the reaction SiH2Cl2* → SiH2Cl* + Cl* on Si-terminated Mo3Si(110) precovered with 5.9 I per nm², 1.35 nm² cell
functional: optB88-vdW//rev-vdW-DF2
remark: the same calculation in rev-vdW-DF2 missed its lab check on clean surfaces' barriers; the saddle has no imaginary mode on a rigid slab; the layer rearranges into a higher form than its reference, and a lower one may exist; any barrier to entering the layer is left out; DFT didn't follow the whole path
energy of the transition state relative to the gas-phase reactant: 1.59 eV

amorphous In-Zn oxide (In:Zn = 2:1), In atom (bonded to 6 O; 3.94 Å from the defect) at an O vacancy (charge +2; the missing O was bonded to 2 In and 1 Zn; nearest metals Zn at 1.5 Å, In at 2.1 Å, Zn at 2.7 Å, In at 2.9 Å and Zn at 3.1 Å)
functional: HSE06 on r2SCAN geometries
remark: such values missed their lab check, which had only other elements; a learned potential made the glass
quadrupole coupling C_Q of ¹¹⁵In: 353 MHz

(100)-oriented Si0.5Ge0.5 in the 2×1 dimer reconstruction with one chemisorbed Cl at every dimer atom, surface Cl atom (bonded to Al of the adsorbate; 0.5 Å below the adsorbate-free surface's top heavy atom) beside reacted AlMe3 (split into C2H6AlCl (with Cl from the slab, on Cl) and CH3 (on Si)), coverage 0.82 per nm²
functional: HSE06 ΔSCF on r2SCAN+rVV10 geometries
remark: its lab check passed, but had no case like this; one random arrangement of the alloy; other products may be lower
core-level Cl 2p3/2 binding energy (from the vacuum level of the adsorbate-free surface, calibrated to one measured line): 203.94 eV

β-Si3N4(0001) with surface group densities of 6.0 nm⁻² for NH2 and 6.0 nm⁻² for NH, etch step (*N)2(*NH)Zr(NH2) + HF(g) + H2O(g) → (*N)2(*NH)ZrF + H2O(g) + NH3(g) (HF replacing NH2, with H2O as the proton's relay; Zr in place of the reacting Si atom; the site also has a dative bond to *NH), 1.50 nm² cell
functional: HSE06-D3(BJ)//r2SCAN+rVV10
remark: not checked against measurements
reaction energy (from the separated reactants to the separated products): -1.34 eV
reaction energy (from the separated reactants to the adsorbed products, before desorption): -2.30 eV
desorption energy of both gaseous products: 0.96 eV

CH3 on Si-precovered (13.7 nm⁻²), Si-terminated NbSi2(10-12), 1.53 nm² cell
functional: optB88-vdW//rev-vdW-DF2
remark: the same calculation in rev-vdW-DF2 missed its lab check on clean surfaces; the surface itself rearranges; the layer rearranges into a higher form than its reference, and a lower one may exist; the layer has a lower arrangement that the search missed
adsorption energy (negative if bound): -2.86 eV
change in adsorption energy from the clean surface (positive if weaker): -0.38 eV

beta-Ga2O3 (C2/m), Mg on Ga's site next to a vacancy of Ga, on the Ga site with 4 O neighbours at a mean 1.84 Å and the Ga site with 6 O neighbours at a mean 2.00 Å, net spin 2 μB at charge -2 and 1 μB at charge -3, in a metastable form at charge -2
functional: DD-r2SCAN + one-dimensional multiphonon theory with HSE06 coupling
remark: the pair isn't bound at some charges; an unsure charge correction; the host also self-traps holes; its two charges lie on unlike sites; from an extrapolated curve; other routes probably dominate; such values missed their lab check badly, and real capture can be far faster
direct multiphonon capture cross-section at 300 K (hole capture at charge -3): 2.1e-16 cm²

adsorbed NO on Me-amd-precovered (2.5 nm⁻²) Rh(111), 1.57 nm² cell, Me-amd: N,N'-dimethylacetamidinate
functional: RPBE//rev-vdW-DF2
remark: the same calculation in rev-vdW-DF2 missed its lab check on clean surfaces
adsorption energy (negative if bound): -2.01 eV

gas-phase ligand exchange between Nb(N(CH3)2)5 and Si2H6 yielding Nb(N(CH3)2)4(SiH3) and SiH3N(CH3)2
functional: r2SCAN-D4//ωB97X-D3(BJ)
remark: not checked against measurements
reaction enthalpy at 298 K: 12.5 kJ/mol